With r2SCAN meta-GGA, we obtain for CoSnF₆ (I4/m) (FM ordering) (remark: doubtful: the run may have ended in a false, metastable or unconverged electronic or spin state) a DOS within ~0.4 eV of EF of 0.368 states/eV per atom and a spin polarization near EF of -100 %.